Compound; Case; Theory; ΔE^f (q = 0, hydrostatic, ΔV/V0 = -1.5%) [meV]; ΔE^f (q = 0, hydrostatic, ΔV/V0 = +1.5%) [meV]; Change in defect formation energy at -2% biaxial strain in the (001) plane, most favorable orientation, charge state 0 [meV]; Change in defect formation energy at +2% biaxial strain in the (001) plane, most favorable orientation, charge state 0 [meV]; ΔE_form (-1% strain, uniaxial stress ∥ [110], q = 0, most stable orientation) [meV]; ΔE_form (+1% strain, uniaxial stress ∥ [110], q = 0, most stable orientation) [meV]
Si-I; complex formed by a substitutional carbon atom and a substitutional indium atom (C(Si)–In(Si)), lowest-energy structure taken separately for each charge; HSE06; -116; 109; -302; 95; -116; 13